{"compound": "B5N3P2", "space_group": "Imm2", "system": "C substituting for N (site 2 of 2), 1 in 21", "method": "r²SCAN+D4", "remark": "doubtful: the cell isn't fully relaxed", "substitution energy [eV]": 1.2}
{"compound": "Mg₂In₉Sn", "space_group": "P4/mmm", "system": "copper incorporated on the magnesium sublattice, 1-in-4 replacement", "method": "PBEsol", "remark": "doubtful", "substitution energy [eV]": 0.8}
{"compound": "Pb2Cd2S3Se", "space_group": "R-3m", "system": "Sb substituting for Se, 1 in 4", "method": "r2SCAN", "substitution energy [eV]": 2.3}
{"compound": "ScGaAl", "space_group": "P-6m2", "system": "tungsten incorporated on the scandium sublattice, 1-in-12 replacement", "method": "PET-OMat-S (machine-learned potential)", "substitution energy [eV]": 2.8}
{"compound": "Rb2LiAsO4", "space_group": "Cmc21", "system": "N substituting for O (site 3 of 3), 1 in 24", "method": "r2SCAN", "remark": "doubtful: the cell isn't fully relaxed", "substitution energy [eV]": 5.0}
{"compound": "Ag₃BiSe₄", "space_group": "I-42m", "system": "sodium incorporated on the silver sublattice (site 1 of 2), 1-in-12 replacement", "method": "r2SCAN", "substitution energy [eV]": -1.6}
{"compound": "HfWTi₂O₈", "space_group": "P-4m2", "system": "molybdenum incorporated on the tungsten sublattice, 1-in-4 replacement", "method": "PBEsol", "remark": "doubtful", "substitution energy [eV]": -0.3}
{"compound": "MoNi₅", "space_group": "F-43m", "system": "iron incorporated on the molybdenum sublattice, 1-in-4 replacement", "method": "HSE06", "remark": "doubtful: it includes the strain energy of another functional's geometry", "substitution energy [eV]": -2.0}